Simulation summary

compound, space group, method, ferroelectric double-well depth [meV atom⁻¹], polarisation switching energy barrier E_b [meV atom⁻¹]
AcBiFe₂O₆, #146, "r²SCAN+rVV10, an upper bound", 27.9, 27.9